r2SCAN+rVV10 predicts that Ba4 O26 Ti11 [P1] has a shear modulus μ of 64 GPa and a Young's modulus E of 166 GPa.

DFT-r2SCAN gives a Ba1 Pb1 Se2(001) slab [P21/c] a surface energy per unit area of 0.27 J m⁻².

r2SCAN+rVV10 gives In1 La3 Te5 [Cmcm] a volumetric mass density of 5.64 g/cm³, a decomposition energy ΔE_d (compound minus competing phases) of 140 meV per atom and an E_coh of 4.57 eV atom⁻¹.

rev-vdW-DF2 gives Ba1 Pt1 Sr1 [R-3m] (remark: with most of the surface rearranged) a Wulff-averaged surface energy of 0.40 J m⁻², a Wulff area fraction of the main facet family of 35 % and an elongation of the Wulff polyhedron of 1.

DFT-r2SCAN predicts that CaCu5-type LaCu5 has a compression modulus of 108 GPa.

DFT-r2SCAN predicts that α-yttrium disilicate [P-1] has a self-trapping energy of the electron polaron of 0.79 eV, an electron polaron level depth (E_CBM − ε_pol) of 3.12 eV and an E_CBM − E_level for an electron self-trapped on yttrium of 3.12 eV.

DFT-r2SCAN predicts that Lu1 N2 Ti1 [R-3m] has a compression modulus of 235 GPa.

r2SCAN+rVV10 gives PtBr2F2 [P21/c] a formation enthalpy of -0.92 eV atom⁻¹.

r2SCAN+U+rVV10 predicts that Cr1 F1 O1 [Pmmn] has a shear modulus μ of 62 GPa and a Young's modulus E of 149 GPa.

DFT-r2SCAN predicts that the (001) surface of Hf2PdN [P4/nmm] has a work function φ of 4.94 eV.

HSE06 with spin-orbit coupling where it matters, at 300 K gives InGaP2 [Pmc21] a HSE06 density-of-states hole mass m_dh of 0.54 m₀.

DFT-r2SCAN predicts that Tb3Cu3AlSi2 [Cmc21] (remark: 4f moments left out) has a magnetic moment of 0.00 Bohr magnetons per atom.